Calculated properties

Crystal; Space group; System; Functional; Remark; Result
Ag3Co2F7; No. 12; -; r2SCAN+U; -; V/N 12.5 Å³/atom
LaO6RbRu2; No. 155; -; DFT (r2SCAN); -; V/N 12.4 Å³/atom
NiAs-type TiAs; P63/mmc; -; anisotropic Eliashberg theory in PBEsol; -; superconducting critical temperature Tc (anisotropic Migdal–Eliashberg) 0.2 K
bismuth nickelate (BiNiO3); No. 6; -; r2SCAN+U; -; E_f -1.18 eV/atom
Ca2LaN5Ti2; No. 139; -; DFT (r2SCAN); -; magnetization M 0.00 μ_B/atom
FeLiNiO4; No. 74; -; DFT (r2SCAN); -; "highest magnetic moment on any atom 3.84 μB; net magnetization 0.00 T; min(E_non-FM) − EFM -294 meV per magnetic atom"
ordered CoRh2Ga0.5Al0.5; No. 166; -; DFT (r2SCAN); -; "highest magnetic moment on any atom 2.18 μB; net magnetization 0.66 T; absolute DOS spin polarization at EF 87 %; min(E_non-FM) − EFM 31 meV per magnetic atom"
Ca2O4Ti; No. 62; (112)-oriented surface; DFT (r2SCAN); -; surface energy γ 1.13 J/m2
Be5H12K2; No. 81; -; DFT (r2SCAN); -; "mass density 1.02 g/cm³; formation energy with respect to competing phases 45 meV/atom; E_coh per atom 2.72 eV/atom"
K2O7Os2Sr; No. 139; -; DFT (r2SCAN); -; E_f -1.76 eV/atom
PTO (PbTiO3); No. 99; -; hybrid DFT (HSE06); -; calculated smallest direct band-gap energy Eg,dir 3.34 eV
Ge5I10Sn2Te2; No. 164; -; r2SCAN+rVV10; -; E_f -0.30 eV/atom
CsFeMnN2; No. 67; -; DFT (r2SCAN); -; "highest magnetic moment on any atom 3.22 μB; net magnetization 0.00 T; min(E_non-FM) − EFM -572 meV per magnetic atom"
NaLaMn2O6; R32; -; r2SCAN+U; -; "highest magnetic moment on any atom 2.51 μB; net magnetization 0.00 T; min(E_non-FM) − EFM -43 meV per magnetic atom"
BaBe2EuSi2; No. 164; -; DFT (r2SCAN); -; "highest magnetic moment on any atom 6.71 μB; net magnetization 0.00 T; absolute DOS spin polarization at EF 0.0 %; min(E_non-FM) − EFM -10 meV per magnetic atom"
Sr3Ir4Zn8; I4/mmm; -; DFT (PBE); -; magnetization M 0.00 μ_B/atom
AsCuMg; No. 62; -; HSEsol; -; "calculated smallest direct band-gap energy Eg,dir 0.66 eV; mass density 5.64 g/cm³; formation energy with respect to competing phases -66 meV/atom"
H8MnSc; No. 81; spin polarization neglected; DFT (r2SCAN); -; V/N 6.3 Å³/atom
AsMn2Pd; No. 11; -; DFT (r2SCAN); -; V/N 15.9 Å³/atom
Cu2K2Se4Ti; No. 16; -; DFT (r2SCAN); the crystal is unstable; energy to release solid Se 1.11 eV per Se atom
Cu3Fe4LiO12; No. 204; -; r2SCAN+U; -; magnetization M 0.90 μ_B/atom
Cl4MnPb; No. 88; -; r2SCAN+U fit to orders; -; "magnon bandwidth W from a fit to the energies of magnetic configurations 1 meV; Weiss constant from a fit to ordered spin states -13 K; spin-wave velocity (total-energy mapping) 0.5 km s⁻¹; mean-field T_N from exchange constants fitted to magnetic orderings 7 K"
Cs3NbSn5; No. 63; -; DFT (PBE); -; E_f -0.19 eV/atom
Au2BaSe2; No. 92; -; DFT (r2SCAN); -; "mass density 7.69 g/cm³; formation energy with respect to competing phases -11 meV/atom; E_coh per atom 3.81 eV/atom"